Calculated properties

LaLuGeI2, 2D slab
functional: PET-OMAD-S+D3(BJ) (machine-learned potential)
formation energy from the elements: -1.23 eV atom⁻¹

Ti2TaNbCu4 [No. 123]
functional: WC
remark: doubtful: it includes the strain energy of another functional's geometry
formation energy from the elements: 0.07 eV atom⁻¹

MgZnCd2O4 [No. 115], 1:1 superlattice
functional: WC
formation energy from the elements: -1.58 eV atom⁻¹

ScVSi2 [No. 31]
functional: DFT (r2SCAN)
remark: doubtful: it includes the strain energy of another functional's geometry
formation energy from the elements: -0.63 eV atom⁻¹

Ta3Nb3Sb2 [No. 155], 1:1 superlattice
functional: PET-OMat-S (machine-learned potential)
formation energy from the elements: -0.17 eV atom⁻¹

Mg2STe [R3m]
functional: PBEsol+D3
remark: doubtful: it includes the strain energy of another functional's geometry
formation energy from the elements: -1.09 eV atom⁻¹

BaSrPt2As2 [No. 164], 3:3 superlattice
functional: DFT (LDA)
formation energy from the elements: -1.01 eV atom⁻¹

Zr4C2SeS [No. 164], 2:2 superlattice
functional: DFT (r2SCAN)
formation energy from the elements: -1.51 eV atom⁻¹

TaNbC2 [No. 150]
functional: DFT-PBEsol
formation energy from the elements: -0.13 eV atom⁻¹

PdCoSi2 [No. 59]
functional: SevenNet-l3i5 (machine-learned potential)
formation energy from the elements: -0.34 eV atom⁻¹

Zn4S2TeSe [No. 115], 1:1 superlattice
functional: DFT-PBEsol
formation energy from the elements: -0.64 eV atom⁻¹

Ga4Sb3As [No. 8]
functional: DFT-PBEsol
remark: doubtful: it includes the strain energy of another functional's geometry
formation energy from the elements: -0.13 eV atom⁻¹

TaSbNb2C2S2 [No. 25], 1:1 superlattice
functional: AM05
formation energy from the elements: -0.37 eV atom⁻¹

cesium thallium trichloride [No. 225]
functional: DFT-PBE
formation energy from the elements: -1.37 eV atom⁻¹

MoWN2 [No. 156], 4:4 superlattice
functional: PET-OMat-S (machine-learned potential)
formation energy from the elements: -0.39 eV atom⁻¹

Ti2TaNbCu2Ru2 [No. 25], 2:2 superlattice
functional: DFT (r2SCAN)
formation energy from the elements: -0.27 eV atom⁻¹

HfZrV2Si2Ge2 [No. 25], 1:1 superlattice
functional: MACE-MPA-0 (machine-learned potential)
remark: doubtful: it relaxed to a cell whose proportions differ from the given one's by over 8%
formation energy from the elements: -0.32 eV atom⁻¹

BaAl2PbSi [No. 156]
functional: PBE+D3(BJ)
remark: doubtful: it includes the strain energy of another functional's geometry
formation energy from the elements: -0.14 eV atom⁻¹

AgAlSeS [I212121], 1 + 1 superlattice
functional: PBEsol+D3
remark: doubtful: it includes the strain energy of another functional's geometry
formation energy from the elements: -0.69 eV atom⁻¹

PtNiSiGe [P21], 2 + 2 superlattice
functional: DFT-PBE
remark: doubtful: it includes the strain energy of another functional's geometry
formation energy from the elements: -0.42 eV atom⁻¹

KLiTaNbO6 [No. 146], 1:1 superlattice
functional: r2SCAN+D3(BJ)-ATM
formation energy from the elements: -2.83 eV atom⁻¹

BaCaNCl [No. 160]
functional: PBE+D3(BJ)
remark: doubtful: it includes the strain energy of another functional's geometry
formation energy from the elements: -1.78 eV atom⁻¹

ZrVRe [No. 74]
functional: BLYP
formation energy from the elements: -0.40 eV atom⁻¹

RuRhCoNi [No. 6], 1:1 superlattice
functional: PET-OMat-S (machine-learned potential)
formation energy from the elements: 0.10 eV atom⁻¹

HfScV2Al4Sb4 [No. 21], 2:2 superlattice
functional: MACE-MPA-0 (machine-learned potential)
formation energy from the elements: -0.10 eV atom⁻¹

hexagonal lanthanum tribromide [No. 176]
functional: MS2
formation energy from the elements: -2.22 eV atom⁻¹
experimental value: formation enthalpy = -208 kcal/mol, or -2.25 eV/atom (298 K)

AuPbO2 [No. 194]
functional: TPSS
remark: doubtful: it includes the strain energy of another functional's geometry
formation energy from the elements: -0.54 eV atom⁻¹

ScTaRu2 [No. 225]
functional: DFT-PBEsol
formation energy from the elements: -0.60 eV atom⁻¹

Hf2Zr2NbVN6 [P3m1], 1 + 1 superlattice
functional: DFT-PBE
remark: not the ground state
formation energy from the elements: -1.43 eV atom⁻¹

Pb3CdSe4 [C2/m]
functional: DFT-PBEsol
formation energy from the elements: -0.51 eV atom⁻¹

GaAlSb2 [No. 156]
functional: PET-OMat-S (machine-learned potential)
formation energy from the elements: -0.14 eV atom⁻¹

Hg2SSe [No. 115]
functional: PET-MAD-S 1.6 (machine-learned potential)
formation energy from the elements: -0.24 eV atom⁻¹